First-principles data

Task: estimate the DFT (r2SCAN) result for a Ge vacancy near the interface of SiO2 on relaxed Si0.25Ge0.75(001) (2.1 Å into the Si0.25Ge0.75 from interface 2, at a site bonded to 2 Ge + 2 Si) (remark: one site in one model; the carrier is trapped on other atoms nearby; not converged with the cell's size; the same calculation in HSE06 missed its lab check).
Answer: thermodynamic charge transition level ε(-1/-2) referenced to the Si0.25Ge0.75 valence band maximum 0.34 eV